BiMnNi6 [R-3m], superlattice period 2 + 2 by DFT (r2SCAN) => electronic DOS in a window of about ±0.4 eV centered on the Fermi energy 0.626 states/eV per atom, spin polarisation in the vicinity of the Fermi level -28.79 %, maximum local spin moment 3.684 μ_B
RbKNb2O6 [Amm2], 2 + 2 superlattice by DFT (PBEsol) => volume per atom 13.1 Å^3/atom
Al2AuKO4 [P-6m2], superlattice period 1 + 1 by DFT-LDA => CBM effective mass 0.73 m_e
β-AuTi3 by RPA@r2SCAN => formation enthalpy -0.32 eV/atom
Al2Te3 [I41md] by hybrid DFT (HSE06) => CBM effective mass 0.39 m_e
Cu3Co3Pt2 [R-3m], superlattice period 2 + 2 by DFT (PBEsol) => calculated band gap 0.00 eV
ordered Sn0.5Ge0.5O2 [Cmmm] by WC => volume per atom 10.8 Å^3/atom
VMoGe4 [Cmmm], 1 + 1 superlattice by hybrid DFT (HSE06) => formation enthalpy -0.15 eV/atom
B2 AlCo [Pm-3m] by AM05 => volume per atom 11.2 Å^3/atom
V2Co2Se3S3 [P-1], superlattice period 2 + 2 by DFT (PBEsol) => volume per atom 15.5 Å^3/atom
Pt2Ag3Ti3 [R-3m], superlattice period 1 + 1 by DFT (PBEsol) => electronic DOS in a window of about ±0.4 eV centered on the Fermi energy 1.068 states/eV per atom
GaCoFeMn [I-4m2], superlattice period 3 + 3 by PET-OMat-S (machine-learned potential) => formation enthalpy -0.14 eV/atom
AlTi3 [P6_3/mmc] by DFT (r2SCAN) => calculated band gap 0.00 eV; vs experimental value: band gap = 0 eV (metallic, no gap)
Zr3SiB [Cmcm] by DFT (PBEsol) => calculated band gap 0.00 eV
Mo3Nb [P4/mmm] by DFT-LDA (remark: doubtful: it includes the strain energy of another functional's geometry) => formation enthalpy -0.07 eV/atom
VZn2Se4 [I-4] by optPBE-vdW => total magnetic moment per atom 0.14 Bohr magnetons per atom